Simulation summary

Calculations on tetragonal B<sub>4</sub>CF<sub>8</sub> in I-4, #82 with rev-vdW-DF2 yield a magnetic moment of 0.00 μB/atom. Calculations on monoclinic VP<sub>2</sub> (vanadium phosphide) in C2/m, #12 with r2SCAN+rVV10 yield a magnetic moment of 0.00 μB/atom. Calculations on FeSc3O6 in R-3 with r2SCAN+U yield a magnetic moment of 0.00 μB/atom. Calculations on NaSiON in Pna21 with DFT (r2SCAN) yield a magnetic moment of 0.00 μB/atom.